Computed values

Crystal, System, Method, Remark, "Ga 1s binding energy shift in the initial-state approximation, relative to the Ga mean in the pristine film [eV]", Defect-induced initial-state shift in the Ga 1s binding energy of the same atom [eV]
amorphous form of InGaZnO₄, "Ga atom (bonded to 5 O; 3.91 Å from the defect) at an O vacancy (charge 0; the missing O was bonded to 2 In, 1 Ga and 1 Zn; nearest metals In at 2.0 Å, In at 2.1 Å, Ga at 2.4 Å, Zn at 2.4 Å and In at 3.2 Å)", r2SCAN, not checked against measurements; a learned potential made the glass; with the core hole its sign may differ, -0.16, -0.11